The reaction (O)2Sn(NMe2)2* + H2O → (O)2Sn(NMe2)(OH)* + HNMe2 (co-reactant's ligand exchange; following O-H* + Sn(NMe2)4 → O-Sn(NMe2)3* + HNMe2 and then O-H* + O-Sn(NMe2)3* → (O)2Sn(NMe2)2* + HNMe2; the grafted Sn is bonded to two O of the surface) on amorphous SiO2 with 4.1 OH per nm² (1.45 nm² cell) was studied in transition-state theory on HSE06-D3(BJ)//r2SCAN+rVV10 with a CCSD(T) cluster correction (remark: r2SCAN+rVV10 missed its lab check on barriers; one patch of a glass that a learned potential made; the products lie above the transition state), where its log10 of the rate constant (s⁻¹) for reaction from the adsorbed state at 300 °C equals 8.1 and its log10 of the rate constant (s⁻¹) for reaction from the adsorbed state at 400 °C equals 8.8.